{"compound": "elementary step RuO(C2H5)F3* + H* → RuOF3* + C2H6* on Ru(0001)", "method": "optB88-vdW//rev-vdW-DF2", "remark": "the same calculation in rev-vdW-DF2 missed its lab check; only an estimate, as no saddle converged", "E_act vs. separately adsorbed reactants [eV]": 1.13}